Simulation summary

When Zr3SiGe2 (C2/c) is calculated with r²SCAN, the density ρ is 6.741 g/cm³, the avg. NN distance rNN is 2.636 angstrom, the length of lattice vector a is 8.543 angstrom, the b lattice parameter is 10.07 angstrom, the lattice parameter c is 5.402 angstrom and the cell angle beta (conventional cell) is 108.6 deg.
We ran r2SCAN+rVV10 on the (010) surface of LaCoC2 (No. 9) (slab thickness = 8.1 Å) and found that its specific surface energy is 1.6 J/m2.
We ran r2SCAN-L on hcp Ag and found that its DOS near EF (about ±0.4 eV) is 0.274 states/eV per atom.
When CsRbInBiI6 (No. 216) is calculated with PET-OMat-S (machine-learned potential) (remark: doubtful: the cell and its end members may not have kept one structure), the mixing enthalpy with respect to Fm-3m Cs2InBiI6 and Fm-3m Rb2InBiI6 is 0.106 meV per atom.
We ran BEEF-vdW on Sc4GeBiTe2 (No. 10) and found that its DOS near EF (about ±0.4 eV) is 0.427 states/eV per atom.
When the Ga_B defect (next to 1 C) in B6C (No. 166) (1 out of 48) is calculated with AM05, the DOS near EF (about ±0.4 eV) is 0.148 states/eV per atom.
We ran r²SCAN on NbNiGe (No. 139) and found that its DOS near EF (about ±0.2 eV) is 0.688 states/eV per atom.
We ran r²SCAN on the Sb_Te defect (site 3 of 4) in Cd5ZnTe6 (No. 146) (1 out of 12) (remark: doubtful) and found that its theoretical maximum bandgap in the neighbourhood of the Fermi energy is 0.971 eV.